Q: What does DFT-HSE06 give for Mg$_\text{Be}$ in α-beryllia (q = -2)?
A: The distance from Mg to O (the 2 nearest O) is 1.83 Å, the stretching force constant between Mg and O (the 2 nearest O) is 14.6 eV/Å², the distance from Mg to O (the 3rd nearest O) is 1.87 Å, the stretching force constant between Mg and O (the 3rd nearest O) is 11.0 eV/Å², the distance from Mg to O (the 4th nearest O) is 1.90 Å and the stretching force constant between Mg and O (the 4th nearest O) is 9.1 eV/Å².